| crystal | symmetry | system | method | remark | shortest distance from V to the nearest V [Å] | shortest distance from V to the nearest Al [Å] | shortest distance from Al to the nearest Al [Å] |
|---|---|---|---|---|---|---|---|
| Al3V | I4/mmm | site-exchange disorder, D0₂₂, LRO parameter 0.00 on a scale from 0 (random) to 1 (ordered), ferromagnetic initial moments | PBEsol | a cell changed shape, which a film might not allow | 2.48 | 2.56 | 2.59 |